Calculated properties

Q: What does WC give for hexagonal CdSe (+2% uniaxial strain along [0001], other dimensions held)?
A: The calculated smallest direct gap is 0.437 eV.
When unstrained CdSe (α, P63mc) is measured, the band gap is 1.74 eV (298 K).

Task: estimate the HSE06@PBE result for Na₆OS₅ in P31m.
Answer: calculated smallest direct gap 2.511 eV

Q: What does PBEsol give for ordered Sc₀.₅Ga₀.₅N in R3̄m (+1% biaxial strain in the (0001) plane)?
A: The calculated smallest direct gap is 2.759 eV.

Task: estimate the PBE0@PBE result for BeSeTeZn in R3m.
Answer: calculated smallest direct gap 2.859 eV

Q: What does HSE03 give for GeSiO4 in Cmmm?
A: The calculated smallest direct gap is 4.807 eV.

Task: estimate the SCAN result for ordered Ge₀.₂Si₀.₈C in P3m1.
Answer: calculated smallest direct gap 3.284 eV

Q: What does r2SCANh give for AlGaIn₂P₄ in R3m (on the lattice of In2GaAlAs4)?
A: The calculated smallest direct gap is 1.296 eV.

Task: estimate the PBEsol result for BaMn₂O₆Sr in P6̄m2 (spins alternating (0001) planes).
Answer: calculated smallest direct gap 1.727 eV

Task: estimate the HSE06 result for Ge₅Si in P3m1.
Answer: calculated smallest direct gap 1.005 eV

Q: What does GW (G₀W₀@PBEsol) give for GaS₃Sc in P3m1 (at 1 GPa)?
A: The calculated smallest direct gap is 2.473 eV.

Q: What does LDA give for ordered Ge₀.₅Si₂.₅N₄ in Pm (+2.4% biaxial strain in the (010) plane, other dimensions held)?
A: The calculated smallest direct gap is 3.765 eV.

Q: What does HSE06@PBE give for ordered Sn₀.₅Ge₀.₅O in Cm?
A: The calculated smallest direct gap is 3.049 eV.